{"formula": "P in the symmetric tilt Σ3(111)/[1-10] GB of fcc Cu", "case": "solute concentration at the boundary of 1 atom/0.66 nm²", "xc": "RPBE", "remark": "the same calculation in r2SCAN missed its lab check", "segregation energy from a substitutional site in bulk Cu (negative if bound) (most stable site) [eV]": -0.02}
{"formula": "H2O adsorbed on the Pt(111)(2×2)-O surface with O in fcc hollows at 1/4 ML", "case": "adsorbed as the whole molecule, 0.94 per square nanometre", "xc": "r²SCAN+rVV10", "remark": "not checked against measurements", "adsorption energy (negative if bound) [eV]": -0.62}
{"formula": "gaseous NiF2", "case": "name: nickel difluoride", "xc": "binary-encounter-Bethe (BEB) theory on Hartree-Fock orbitals with an ωB97M-V threshold", "remark": "not checked against measurements; Hartree-Fock's electronic state may differ from DFT's", "electron-impact ionization rate coefficient (Maxwellian electrons, kT = 2 eV) [m³/s]": 1.2e-17, "electron-impact ionization rate coefficient (Maxwellian electrons, kT = 3 eV) [m³/s]": 2e-16, "electron-impact ionization rate coefficient (Maxwellian electrons, kT = 5 eV) [m³/s]": 2.3e-15, "electron-impact ionization rate coefficient (Maxwellian electrons, kT = 10 eV) [m³/s]": 1.8e-14}
{"formula": "clean β-Si3N4(0001) surface", "case": "N atom (bonded to H and 2 C, and to Si of the surface; donating an H bond to N) of intact adsorbed HNMe2, coverage 0.67 × 10¹⁴ cm⁻²", "xc": "HSE06 ΔSCF on r²SCAN+rVV10 geometries", "remark": "not checked against measurements; the surface is metastable, as it has a lower form", "core-level N 1s binding-energy shift (relative to N bonded to H and 2 C in gaseous HNMe2) [eV]": 1.44}
{"formula": "H-terminated Si(100)-(2×1) (one H per dimer atom)", "case": "etch step (*Si)2(*SiH)SiF + HF(g) + H2O(g) → (*Si)2SiF2 + *SiH2 + H2O(g) (HF breaking the Si-Si dimer bond, with H2O as the proton's relay; doped with P; P in place of a subsurface Si, two bonds from the site), in-plane cell area of 1.18 nm²", "xc": "HSE06-D3(BJ)//r²SCAN+rVV10", "remark": "not checked against measurements; a state is metallic, and so sensitive to the k-mesh; for very heavy doping, and the dopant's effect is uncertain by about 0.1 eV; its electronic state is in doubt", "reaction energy (from the separated reactants to the separated products) [eV]": -1.20, "reaction energy (from the separated reactants to the adsorbed products, before desorption) [eV]": -1.39, "desorption energy of the gaseous product [eV]": 0.19}
{"formula": "gaseous VCl3(NHtBu)", "xc": "ωB97M-V//PBE0-D3(BJ)", "ground-state spin multiplicity": 2}
{"formula": "amorphous In-Ga-Zn-O (In:Ga:Zn = 2:1:1)", "case": "In atom (bonded to 5 O; to 6 O without the defect; 2.73 Å from the defect) at an O vacancy holding one H (charge -1; as H on metal; the missing O was bonded to 3 In and 1 Zn; nearest metals Zn at 1.8 Å, In at 2.2 Å, In at 2.7 Å, In at 2.8 Å and In at 3.4 Å)", "xc": "r²SCAN", "remark": "not checked against measurements; a learned potential made the glass; it may ionize in a larger cell; metals trap two of the electrons, and in HSE06 such forms are almost never as stable as charge +1; without the cell's charged background, about 0.2 eV higher per unit of positive charge; with the core hole its sign may differ", "initial-state In 1s binding-energy shift (relative to its element's mean in the defect-free film) [eV]": 0.55, "initial-state In 1s binding-energy shift (relative to the same atom without the defect) [eV]": 0.05}
{"formula": "hydroxyl-covered β-Ga2O3(010) (5.8 bridging and 5.8 terminal OH/nm²) after OH-to-Cl ligand exchange at 11.6 sites/nm²", "case": "cell area 1.37 nm²", "xc": "RPBE//r²SCAN+rVV10", "remark": "a rebuilt layer, which a real surface needn't reach", "shift of the vacuum level from the unmodified surface (against the potential deep in the slab) [eV]": 1.53}
{"formula": "am-Al2O3 with a surface OH concentration of 7.2 per nm²", "case": "O atom (bonded to C, and to Al of the surface) of intact adsorbed HCHO, coverage 0.90 × 10¹⁴ cm⁻²", "xc": "PBEsol ΔSCF on r²SCAN+rVV10 geometries", "remark": "not checked against measurements; one small patch, and a learned potential made the glass; the surface is metastable, as it has a lower form; at best metastable, as a reacted form is lower; less sure, as electrons probably drifted into a level that the hole pulls down", "core-level O 1s binding-energy shift (relative to O bonded to C in gaseous HCHO) [eV]": -0.40}
{"formula": "CHNCC adsorbed on CoAl(110) exposing both Al and Co atoms", "xc": "optB88-vdW//rev-vdW-DF2", "remark": "the same calculation in rev-vdW-DF2 missed its lab check", "formation energy (against CH4(g), NH3(g) and H2(g)) [eV]": 5.10}
{"formula": "thermal ALD of NiAl on Al/Ni-terminated NiAl(110) from Ni(CH2CHCH2)Cp, then Al(N(CH3)2)3, then H2", "case": "doses: 10 Pa for 2 s then 100 Pa for 10 s then 100 Pa for 10 s, with 5 s purges", "xc": "a mean-field microkinetic model on r²SCAN+rVV10//rev-vdW-DF2 (worse than guessing on published processes)", "remark": "this model missed its lab check; the model has no sink for the precursor's carbon, so any that stays limits growth; no growth of NiAl, with solid AlN favoured; that may be false, as this functional puts deposition too far uphill; not yet steady", "net Al growth per cycle (100 °C) [atoms/nm²]": 0.00, "net Ni growth per cycle (100 °C) [atoms/nm²]": 0.036}
{"formula": "an isolated pair of neutral Co and Ir atoms", "case": "lowest electronic state found, classical scattering by the repulsive part of the potential, by centre-of-mass energy", "xc": "scalar-relativistic r²SCAN", "remark": "not checked against measurements", "momentum-transfer cross section (at 100 eV) [Å²]": 4.04, "momentum-transfer cross section (at 300 eV) [Å²]": 2.68, "momentum-transfer cross section (at 1000 eV) [Å²]": 1.58, "momentum-transfer cross section (at 3000 eV) [Å²]": 0.889}